* formerly bare GaN(10-10) after exchanging 1.0 N per nm² for Br at 3 Br per N, 0.99 nm² cell: r²SCAN+rVV10 valence-band maximum (VBM) of the upper half-slab on the absolute vacuum scale -6.89 eV, CBM of the slab's upper half vs. vacuum -4.88 eV